Calculated properties

Task: estimate the PBEsol result for Hf3Ga2 [P4/mbm].
Answer: elastic stiffness c33 163.6 GPa, elastic stiffness c44 104.6 GPa, Poisson's ratio from the Hill-averaged bulk and shear moduli 0.255, aggregate compressional wave velocity V_P 4.407 km/s, transverse acoustic velocity v_T in polycrystalline form 2.526 km/s and Debye temperature derived from elastic moduli 314.8 K

Task: estimate the r2SCAN result for CsBiS2 [R3m] (on the lattice of RbBiS2).
Answer: elastic stiffness c33 93.22 GPa, elastic stiffness c44 30.64 GPa, Poisson's ratio from the Hill-averaged bulk and shear moduli 0.304, aggregate compressional wave velocity V_P 3.841 km/s, transverse acoustic velocity v_T in polycrystalline form 2.038 km/s and Debye temperature derived from elastic moduli 220.7 K